Computed values

DFT-HSE06 predicts that Hf5Pt2Cu3In3Sn2 (C2) has a computed direct band gap of 0.49 eV and a computed E_g (with SOC) of 0.18 eV.
DFT-HSE06 predicts that IrPO4 (Cmcm) has a computed direct band gap of 2.83 eV and a computed E_g (with SOC) of 2.90 eV.